Computed values

transition-state theory on ωB97M-V//r2SCAN+rVV10 predicts that the reaction O-V(NMe2)3* + H2O + H2O → O-V(NMe2)2(OH)* + HNMe2 + H2O (co-reactant's ligand exchange; following O-H* + V(NMe2)4 → O-V(NMe2)3* + HNMe2; the grafted V is bonded to one O of the surface) on alpha-cristobalite SiO2 (101) surface, single silanol coverage 4.9 /nm² (periodic surface cell, 1.63 nm²) (remark: r2SCAN+rVV10 missed its lab check on barriers; the products lie above the transition state; the reference surface isn't in its lowest form; the reference surface relaxed to a lower form) has a log10 of the rate constant of crossing the barrier in s⁻¹ (from the adsorbed state, 100 °C) of 5.9, a log10 of the rate constant of crossing the barrier in s⁻¹ (from the adsorbed state, 200 °C) of 6.7, a log10 of the rate constant of crossing the barrier in s⁻¹ (from the adsorbed state, 300 °C) of 7.2 and a log10 of the rate constant of crossing the barrier in s⁻¹ (from the adsorbed state, 400 °C) of 7.5.
transition-state theory on RPBE//r2SCAN+rVV10 gives the etch step (*N)2(*NH)SiCl + HF(g) + H2O(g) → (*N)2(*NH)SiF + HCl(g) + H2O(g) (HF replacing Cl, with H2O as the proton's relay) on β-Si3N4(0001) with a mixed termination of 6.0 NH2 nm⁻² and 6.0 NH nm⁻² (supercell cross-section 1.50 nm²) (remark: r2SCAN+rVV10 missed its lab check on barriers; a higher saddle may lie on the way) a log10 of the rate constant of crossing the barrier in s⁻¹ (from the adsorbed state, 25 °C) of -11.4, a log10 of the rate constant of crossing the barrier in s⁻¹ (from the adsorbed state, 250 °C) of -0.5 and a log10 of the rate constant of crossing the barrier in s⁻¹ (from the adsorbed state, 600 °C) of 5.3.